{"compound": "hydroxylated β-Ga2O3(010) (5.8 terminal OH/nm², 5.8 bridging OH/nm²)", "system": "surface Ga atom (bonded to 4 O, and to O of the adsorbate; 1.9 Å below the adsorbate-free surface's top heavy atom) beside reacted atomic O (turned into HO2 (with OH from the slab, on Ga)), surface concentration Γ = 0.73 nm⁻²", "method": "r2SCAN ΔSCF on r2SCAN+rVV10 geometries", "remark": "its lab check passed, but had no case like this; other products may be lower", "binding energy offset of the gallium 2p3/2 photoemission peak from the substrate's own peak [eV]": 0.09, "initial-state part of BE(Ga 2p3/2) − BE(substrate Ga 2p3/2) [eV]": -0.01, "ΔBE_final(Ga 2p3/2) vs. substrate peak [eV]": 0.10}